Simulation summary

| crystal | symmetry | functional | result |
|---|---|---|---|
| Rb₂ZnCrS₄ | Fddd, #70 | r²SCAN+rVV10 | S 3p PDOS per atom integrated over occupied states 4.9; sulfur 3p band centre (filled states only, valence band top at zero) -2.43 eV |
| KRhCdH6 | P312 | r²SCAN+SOC | spin-splitting energy ΔE (VB) 93 meV; linear spin-splitting coefficient for holes 0.45 eV Å; spin splitting of the conduction band 20 meV |
| Ba4PaRu3O12 | Cm | r2SCAN meta-GGA | electron effective mass along [010] 2.8 m_0 |
| WN | Pnma, #62 | r2SCAN meta-GGA | real relative permittivity (n² − k²) at 633 nm -0.09; ε″(633 nm) 27 |
| Ba₂CuAl | R3m, #160 | r²SCAN+rVV10 | reflectance at a wavelength of 450 nm 46 %; reflectance at a wavelength of 550 nm 63 %; reflectance at a wavelength of 633 nm 65 %; reflectance at a wavelength of 650 nm 65 % |
| NiPtS4 | P2/m | r²SCAN+rVV10 | modulus of elasticity in shear 25.1 GPa; Young's modulus (Y) 64.1 GPa; negative ratio of transverse to axial strain 0.28; crystallographic density D_x 5.69 g/cc; bulk modulus (K) 32.5 GPa; universal anisotropy 8.7 |
| Ba₃Cu₃Sc₃InO₁₂ | I222, #23 | r²SCAN+U | avg. Bader charge (Ba) 1.57 e; avg. Bader charge (Cu) 1.02 e; avg. Bader charge (Sc) 2.08 e; avg. Bader charge (In) 1.94 e; avg. Bader charge (O) -1.33 e |
| Ra3Hf2O7 | I4/mmm | r²SCAN+SOC | spin-splitting energy ΔE (VB) 0.00 meV; linear spin-splitting coefficient for holes 0.00 eV Å; spin-orbit split-off energy of the conduction band 0.12 eV; spin splitting of the conduction band 0.00 meV; spin-splitting coefficient α for conduction electrons 0.00 eV Å |
| CsNa₂Bi | P-3m1, #164 | r²SCAN+rVV10 | volume 38.2 A^3/atom |
| LaYPdAg | F-43m, #216 | r2SCAN meta-GGA | reflectance at a wavelength of 450 nm 37 %; reflectance at a wavelength of 550 nm 45 %; reflectance at a wavelength of 633 nm 42 %; reflectance at a wavelength of 650 nm 40 % |
| CaIrGaSn | Amm2, #38 | r2SCAN meta-GGA | real relative permittivity (n² − k²) at 633 nm -2.5; ε″(633 nm) 13 |
| MnIr₅ | Cm, #8 | r2SCAN meta-GGA | magnetic moment 0.00 μB/atom |